Simulation summary

otherwise H-saturated Si(110) surface, band of the Ge-Si stretch of SiH3 bonded to Ge (2 modes per cell) at the reacting site after the step Si2H6(g) → SiH3* + SiH3* (at two bonded surface atoms (bare Ge and bare Ge)), cell covering 1.3 square nanometres by GGA-PBEsol (remark: not checked against measurements; the product may have lower forms) => IR intensity per cell with the field normal to the surface 0.0 km/mol
α-cristobalite SiO2(101) with a single-silanol density of 4.9 nm⁻², band of the torsion of OH bonded to Si (one mode per cell) at the reacting site after the step O-H* + HfCp(NMe2)3 → O-Hf(C5H5)(NMe2)2* + HNMe2, cell covering 1.6 square nanometres by r2SCAN+rVV10 (remark: not checked against measurements; the product may have lower forms) => IR intensity per cell with the field normal to the surface 1.4 km/mol